Computed values

* cubic Ta3Ni intermetallic (space group Pm-3n, cubic), on the lattice of Ta3Pd: EAM (force field) bulk modulus 116 GPa
* triclinic Cu4Hg2SiGeS4Se4 (space group P1, triclinic): HSE06 calculated band gap 1.09 eV